Formula & Space group & Case & Method & Result \\
\hline
HfTiSe2Te2 & P3m1 & +2% biaxial strain in the (0001) plane & PBEsol+DMFT & largest local d moment surviving at long times in the paramagnet 0.112 μ_B; maximum instantaneous local moment of a d shell 1.482 μ_B; quasiparticle mass enhancement 1.128 \\
cobalt digermanide & Cmce, orthorhombic & - & PBEsol+DMFT & largest local d moment surviving at long times in the paramagnet 0.105 μ_B; maximum instantaneous local moment of a d shell 1.352 μ_B; quasiparticle mass enhancement 1.238 \\
BaRh2Sb2 & I4/mmm, tetragonal & - & PBEsol+DMFT & largest local d moment surviving at long times in the paramagnet 0.117 μ_B; maximum instantaneous local moment of a d shell 1.176 μ_B; quasiparticle mass enhancement 1.103 \\
Pd6HfSn & Fm-3m, cubic & - & PBEsol+DMFT & largest local d moment surviving at long times in the paramagnet 0.014 μ_B; maximum instantaneous local moment of a d shell 0.698 μ_B; quasiparticle mass enhancement 1.016 \\
TaWMoC3 & R3, rhombohedral & - & PBEsol+DMFT & largest local d moment surviving at long times in the paramagnet 0.101 μ_B; maximum instantaneous local moment of a d shell 1.705 μ_B; quasiparticle mass enhancement 1.025 \\
HfNbRuCu & Pmmm, orthorhombic & - & PBEsol+DMFT & largest local d moment surviving at long times in the paramagnet 0.042 μ_B; maximum instantaneous local moment of a d shell 1.754 μ_B; quasiparticle mass enhancement 1.092 \\
indium orthovanadate-III & - & sheared by +0.75% between the [010] and [001] axes & PBEsol+DMFT & largest local d moment surviving at long times in the paramagnet 0.050 μ_B; maximum instantaneous local moment of a d shell 1.476 μ_B \\
cobalt phosphoselenide & Pmn2_1, orthorhombic & - & PBEsol+DMFT & largest local d moment surviving at long times in the paramagnet 0.025 μ_B; maximum instantaneous local moment of a d shell 1.317 μ_B; quasiparticle mass enhancement 1.159 \\
NbMoCu6 & P4/mmm, tetragonal & using the NbMoAl6 cell parameters & PBEsol+DMFT & largest local d moment surviving at long times in the paramagnet 2.504 μ_B; maximum instantaneous local moment of a d shell 2.973 μ_B \\
FeNiPt8 & P2/m & - & PBEsol+DMFT & largest local d moment surviving at long times in the paramagnet 2.838 μ_B; maximum instantaneous local moment of a d shell 2.994 μ_B \\
LaMn2Sb2 & P-3m1 & - & PBEsol+DMFT & largest local d moment surviving at long times in the paramagnet 3.668 μ_B; maximum instantaneous local moment of a d shell 3.783 μ_B \\
CaYNi2 & P4/mmm, tetragonal & - & PBEsol+DMFT & largest local d moment surviving at long times in the paramagnet 0.053 μ_B; maximum instantaneous local moment of a d shell 0.945 μ_B; quasiparticle mass enhancement 1.182 \\